{"compound": "hcp Ni (10-10) surface", "system": "outermost layer Ni, subsurface Ni", "method": "r²SCAN", "E_surf [J/m^2]": 2.16, "measured": "Ni (Fm-3m): mean surface energy 1.73 J/m²"}
{"compound": "Ca2MnO4", "space_group": "I41/acd", "system": "(001) surface, ending in O over Ca, from the bulk band edges", "method": "r²SCAN+U", "ionization potential (IP) [eV]": 4.43}
{"compound": "NaHSO4·H2O (010) surface", "space_group": "Cc", "system": "outermost layer HO, subsurface H, from the bulk band edges", "method": "r²SCAN", "electron affinity (EA) [eV]": 1.54}
{"compound": "Ni3Pt5", "space_group": "P4/mmm", "system": "(001) surface, ending in Pt over Ni, Pt and Ni", "method": "r²SCAN", "work function φ [eV]": 5.53}
{"compound": "SnNiTeO6 (0001) surface", "space_group": "P-31c", "system": "outermost layer Sn, subsurface 3 O, from the bulk band edges", "method": "HSE", "ionization potential (IP) [eV]": 6.97}
{"compound": "Ca5B3O9F", "space_group": "Cm", "system": "Be incorporated on the B sublattice, site 4b at 0.42 0.3 0.05", "method": "DD-RSH-CAM", "acceptor level (1-/0) above Ev [eV]": 2.93, "acceptor level (1-/0) below Ec [eV]": 5.42}
{"compound": "Al3InP4 (100) surface", "space_group": "P-43m", "system": "outermost layer half a layer of InAl, subsurface 2 P, from the bulk band edges", "method": "HSE", "ionization potential (IP) [eV]": 5.95}
{"compound": "Nb2TiC2", "space_group": "C2/c", "system": "neutral C vacancy, C-rich", "method": "r²SCAN", "defect formation energy without geometry optimisation [eV]": 2.50, "change in net magnetisation [μB]": 0.0}